Computed values

We ran HSE06 on substitutional tin (Sn_Ga) with additional fluorine near the a-Al2O3/a-InGaZnO4 heterointerface (0.6 Å into the amorphous InGaZnO4 from interface 1) (remark: one site in one model; not checked against measurements) and found that its reaction energy of passivation with F2 as the atomic reservoir, E_F at midgap of amorphous InGaZnO4 (negative if exothermic) is -0.51 eV and its ΔE_pass for HF → passivated defect + 1/2 H2, E_F at midgap of a-InGaZnO4 (negative = exothermic) is 2.39 eV.
When O vacancy with 2 added F atoms near the amorphous HfO2/amorphous In3GaZn2O8 interface (0.0 Å into the amorphous HfO2 from interface 2) is calculated with HISS (remark: one site in one model; includes a wider rearrangement of the stack; a lower structure may be missing; not checked against measurements), the reaction energy of passivation with F2 as the atomic reservoir, E_F at midgap of amorphous In3GaZn2O8 (negative if exothermic) is -5.07 eV and the ΔE for passivation by 2 HF with H2 released, negative if exothermic, E_F at mid-gap of a-In3GaZn2O8 is 1.01 eV.
When a near-interface O vacancy with F incorporated in an amorphous Al2O3/bixbyite In2O3(001) stack (2.4 Å into the bixbyite In2O3 from interface 1) is calculated with HSE06 (remark: one site in one model; not checked against measurements), the passivation energy (negative if exothermic) referenced to molecular F2, for E_F at mid-gap in bixbyite In2O3 is -3.44 eV and the passivation reaction energy (negative if exothermic) from HF, releasing 1/2 H2 (Fermi level at mid-gap of bixbyite In2O3) is -0.54 eV.
When O vacancy with added F near the amorphous SiO2/amorphous InGaZnO4 interface (model 2) (5.7 Å into the amorphous SiO2 from interface 1) is calculated with HSE06 (remark: one site in one model; not checked against measurements), the reaction energy of passivation with F2 as the atomic reservoir, E_F at midgap of amorphous InGaZnO4 (negative if exothermic) is -4.54 eV and the ΔE_pass for HF → passivated defect + 1/2 H2, E_F at midgap of a-InGaZnO4 (negative = exothermic) is -1.63 eV.
We ran r2SCAN on an O vacancy with added F near the interface of amorphous HfO2 on amorphous InGa3Zn2O8 (5.8 Å into the amorphous HfO2 from interface 1) (remark: one site in one model; a lower structure may be missing; not checked against measurements) and found that its reaction energy of passivation with F2 as the atomic reservoir, E_F at midgap of amorphous InGa3Zn2O8 (negative if exothermic) is -3.38 eV and its ΔE_pass for HF → passivated defect + 1/2 H2, E_F at midgap of a-InGa3Zn2O8 (negative = exothermic) is -0.56 eV.
We ran HSE06 on O vacancy with 2 added F atoms near the amorphous HfO2/amorphous In2O3 interface (2.0 Å into the amorphous HfO2 from interface 1) (remark: one site in one model; a lower structure may be missing; not checked against measurements) and found that its reaction energy of passivation with F2 as the atomic reservoir, E_F at midgap of amorphous In2O3 (negative if exothermic) is -4.74 eV and its ΔE for passivation by 2 HF with H2 released, negative if exothermic, E_F at mid-gap of a-In2O3 is 1.07 eV.
When a Si dangling bond (backed by two Si and one Ge) with added F near the interface of HfO2/SiO2 on Si0.75Ge0.25(001) strained to Si (0.5 Å into the Si0.75Ge0.25 from interface 1, the upper (001) face of Si0.75Ge0.25 against SiO2) is calculated with r2SCAN (remark: one site in one model; the site was built around H, so may be tight; a lower structure may be missing; not checked against measurements), the energy of reaction for passivation, with the atomic chemical potential fixed by F2 molecules and E_F at the centre of the Si0.75Ge0.25 band gap (negative if energy is released) is -4.95 eV and the passivation reaction energy (negative if exothermic) from HF, releasing 1/2 H2 (Fermi level at mid-gap of Si0.75Ge0.25) is -2.13 eV.
When an O vacancy with added F near the HfO2/Si(001) interface (0.3 Å into the amorphous HfO2 from interface 1, the upper (001) face of Si against HfO2) is calculated with HSE06 (remark: one site in one model; the defect moves or rebonds away from this site; a nearby site is lower; not checked against measurements), the ΔE_pass (molecular F2 reference, E_F at Si midgap, negative if exothermic) is -4.31 eV and the HF passivation energy E_pass with 1/2 H2 evolved (E_F = E_v + E_g/2 of Si, exothermic if negative) is -1.41 eV.
When a Ga dangling bond (backed by three N) with added F near the interface of SiO2 on the polar faces of GaN (0.7 Å into the GaN from interface 1, the Ga face, (0001), of GaN against SiO2) is calculated with HSE06 (remark: one site in one model; the site was built around H, so may be tight; a lower structure may be missing; not checked against measurements), the energy of reaction for passivation, with the atomic chemical potential fixed by F2 molecules and E_F at the centre of the GaN band gap (negative if energy is released) is -3.03 eV and the passivation reaction energy (negative if exothermic) from HF, releasing 1/2 H2 (Fermi level at mid-gap of GaN) is -0.13 eV.
We ran HSE06 on an O vacancy with added 2 F near the interface of amorphous HfO2 on amorphous InGaZn4O7 (0.9 Å into the amorphous InGaZn4O7 from interface 2) (remark: one site in one model; a nearby site is lower; a lower state of another sort isn't counted; a lower structure may be missing; not checked against measurements) and found that its reaction energy of passivation with F2 as the atomic reservoir, E_F at midgap of amorphous InGaZn4O7 (negative if exothermic) is -6.92 eV and its ΔE for passivation by 2 HF with H2 released, negative if exothermic, E_F at mid-gap of a-InGaZn4O7 is -1.11 eV.
When an O vacancy with added F near the Al2O3/Si(001) interface (0.2 Å into the amorphous Al2O3 from interface 1, the upper (001) face of Si against Al2O3) is calculated with HSE06 (remark: one site in one model; not checked against measurements), the ΔE_pass (molecular F2 reference, E_F at Si midgap, negative if exothermic) is -3.33 eV and the HF passivation energy E_pass with 1/2 H2 evolved (E_F = E_v + E_g/2 of Si, exothermic if negative) is -0.42 eV.
When an O vacancy with added 2 F near the interface of Al2O3 on Al0.25Ga0.75N(0001) (1.1 Å into the amorphous Al2O3 from interface 2, the N face, (000-1), of Al0.25Ga0.75N against Al2O3) is calculated with r2SCAN (remark: one site in one model; the defect moves or rebonds away from this site; not checked against measurements), the energy of reaction for passivation, with the atomic chemical potential fixed by F2 molecules and E_F at the centre of the Al0.25Ga0.75N band gap (negative if energy is released) is -9.16 eV and the passivation reaction energy (negative if exothermic) from 2 HF, releasing H2 (Fermi level at mid-gap of Al0.25Ga0.75N) is -3.52 eV.